DFT results

Calculations on ZrThN2Te (No. 11) with r²SCAN yield a formation energy relative to the convex hull of 14 meV per atom, a cohesive energy (E_coh) of 6.55 eV per atom, a volumetric mass density of 7.52 g/cm3 and an E_form (SOC) of -1.851 eV per atom.